At the r2SCAN level, monoclinic Hf2TiRh4As4 in #6 shows a DOS(EF) (with SOC) of 0.69 per eV per atom. According to r2SCAN, monoclinic Ca2ScPt2 in #15 has an absorptive part of the interband relative permittivity at 0.5 eV of 56, an absorptive part of the interband relative permittivity at 0.75 eV of 39, an absorptive part of the interband relative permittivity at 1 eV of 34, an absorptive part of the interband relative permittivity at 1.25 eV of 26, an absorptive part of the interband relative permittivity at 1.5 eV of 20 and an absorptive part of the interband relative permittivity at 2 eV of 12. At the r2SCAN level, Mn2O2Se in I4/mmm shows a V/N of 13 Å3/atom. At the r2SCAN level, Mg4Ag2In3 in P-1 shows a C44 of 15.2 GPa, a C55 of 14.0 GPa, a C66 of 16.1 GPa, a C14 of -2.6 GPa, a C15 of 0.1 GPa and a C16 of -0.6 GPa. According to r2SCAN, monoclinic SrPt(PO4)2 in #15 has a conduction-band density-of-states effective mass of 6.2 m0, an effective density of states for electrons at T = 300 K of 3.9e+20 cm^-3, an energy difference between the first and second conduction bands of 0.00 eV, an effective mass of holes of 3.6 m0, a DOS effective mass m*_DOS (holes) of 5.7 m0 and a hole effective density of states (Nv) at 300 K of 3.4e+20 cm^-3. According to r2SCAN, Na3Tl5 in I4/mmm has a Tl-6s N(EF) per eV per Tl atom of 0.074 and a Tl-6p N(EF) per eV per Tl atom of 0.61. At the r2SCAN level, hexagonal Zr5NiSb3 in #193 shows a C11 of 226 GPa, a C12 of 87.5 GPa, a C13 of 64.1 GPa, a C33 of 233 GPa and a C44 of 58.7 GPa. According to r²SCAN+U, monoclinic Cs2RbNpBr6 in #14 has an average Bader charge of Cs of 0.87 e, an average Bader charge of Rb of 0.85 e, an average Bader charge of Np of 2.00 e and an average Bader charge of Br of -0.77 e. According to r2SCAN, orthorhombic Sm2GeB2O8 in #60 has a conduction-band density-of-states effective mass of 0.74 m0, an effective density of states for electrons at T = 300 K of 1.6e+19 cm^-3, an energy difference between the first and second conduction bands of 0.14 eV, an effective mass of holes of 7.4 m0, a DOS effective mass m*_DOS (holes) of 13 m0 and a hole effective density of states (Nv) at 300 K of 1.1e+21 cm^-3. According to r2SCAN, orthorhombic ScCu5In7 in #44 has a Sc-3d N(EF) per eV per Sc atom of 0.76, a Cu-3d N(EF) per eV per Cu atom of 0.061, an In-5s N(EF) per eV per In atom of 0.066 and an In-5p N(EF) per eV per In atom of 0.21. According to r2SCAN, monoclinic PbCrTeO6 in #5 has a conduction-band effective mass at 12° from the normal to the (001) plane of 4.0 m0, an electron effective mass along the b axis of 15 m0 and an effective electron mass at 12° to the a direction of 15 m0. At the r2SCAN level, monoclinic Ni8PtB2 in #12 shows a magnetic moment of 0.1 μB per atom. At the r2SCAN level, tetragonal LiSr2CuN2 in #136 shows an electric field gradient Vzz at Li of -0.68 ×10²¹ V/m², a ηQ(Li) of 0.05, a size of the Li NMR quadrupolar coupling CQ of 0.661 MHz, a Li NQR frequency ν_NQR (highest line) of 0.331 MHz, an electric field gradient Vzz at Sr of -8.77 ×10²¹ V/m² and a ηQ(Sr) of 0.00. At the HSE06 level, monoclinic Ag(NH3)I in #11 shows a calculated bandgap energy of 3.2 eV. According to r²SCAN shifted to the HSE06 gap, cubic IrSb3 in #204 has a direct absorption coefficient at 589 nm of 18 per μm and an ideal solar cell efficiency η (thickness L = 0.5 μm, direct absorption) of 20.0 %. According to HSE06, monoclinic Fr5KH6 in #12 has a calculated direct gap Eg^dir of 2.89 eV, a calculated band-gap energy (incl. SOC) of 2.83 eV and a calculated Eg^dir (with SOC) of 2.85 eV. According to r2SCAN, CaNi2Sn in Pmma has a DOS(EF) (with SOC) of 0.78 per eV per atom. According to r²SCAN+U, rhombohedral Sc3Np(BO3)4 in #146 has a saturation magnetic polarisation Js of 0.21 T. At the r2SCAN level, monoclinic LaY4Se5 in #12 shows an electric field gradient Vzz at La of 0.90 ×10²¹ V/m², a ηQ(La) of 0.78, a size of the La NMR quadrupolar coupling CQ of 4.51 MHz and a La NQR frequency ν_NQR (highest line) of 0.903 MHz. At the r²SCAN+rVV10 level, rhombohedral Rb4Ce3USe8 in #166 shows a V/N of 33 Å3/atom. At the r2SCAN level, V2RuSi in Ama2 shows a V 3d orbital occupancy per atom of 4.0, a mean energy of the filled vanadium 3d states measured from the Fermi level of -2.28 eV, a Ru 4d orbital occupancy per atom of 7.4, a mean energy of the filled ruthenium 4d states measured from the Fermi level of -3.63 eV, a Si 3p orbital occupancy per atom of 3.0 and a mean energy of the filled silicon 3p states measured from the Fermi level of -4.42 eV. According to r2SCAN, monoclinic SrCu2Sn2 in #12 has a bulk elastic modulus of 62 GPa. At the r2SCAN level, SrCaGa2Si2 in P63/mmc shows a maximum ρλ over the transport axes of 24.6 ×10⁻¹⁶ Ω m². According to r2SCAN, monoclinic La8NiAu2 in #12 has a C11 of 51.6 GPa, a C12 of 26.7 GPa, a C13 of 27.5 GPa, a C22 of 54.6 GPa, a C23 of 35.5 GPa and a C33 of 52.6 GPa. According to HSE06, tetragonal VAgAu6 in #123 has a calculated bandgap energy of 0.0 eV. According to r2SCAN, ScNi2Sb in P63/mmc has a calculated band-gap energy (incl. SOC) of 0.00 eV. According to HSE06, monoclinic C8H18N2NiP2S2 in #14 has a calculated bandgap energy of 4.0 eV. According to r²SCAN+rVV10, orthorhombic RbMnAuTe2 in #67 has an a-axis electron effective mass of 0.59 m0, an electron effective mass along the b axis of 0.75 m0 and an effective mass of electrons along the crystallographic c axis of 0.76 m0. At the r²SCAN+rVV10 level, AlCrTe4 in P2/m shows an Al 3p orbital occupancy per atom of 2.0, a Cr 3d orbital occupancy per atom of 4.9, a mean energy of the filled chromium 3d states measured from the Fermi level of -1.83 eV, a Te 5s orbital occupancy per atom of 1.8, a mean energy of the filled tellurium 5s states measured from the Fermi level of -10.83 eV and a Te 5p orbital occupancy per atom of 4.2. According to r²SCAN+U, trigonal Ba3PuTi2O9 in #164 has a formation energy relative to the convex hull of 16 meV/atom and a ρ_calc of 7.03 g/cc. At the r2SCAN level, monoclinic Na5P3O10 in #15 shows a conduction-band effective mass at 12° from the normal to the (001) plane of 0.52 m0, an effective electron mass at 12° to the a direction of 0.54 m0 and an electron effective mass along the b axis of 0.55 m0. At the r2SCAN level, cubic CaCuAgIn in #216 shows an absorptive part of the interband relative permittivity at 0.5 eV of 41, an absorptive part of the interband relative permittivity at 0.75 eV of 26, an absorptive part of the interband relative permittivity at 1 eV of 23, an absorptive part of the interband relative permittivity at 1.25 eV of 23, an absorptive part of the interband relative permittivity at 1.5 eV of 23 and an absorptive part of the interband relative permittivity at 2 eV of 11.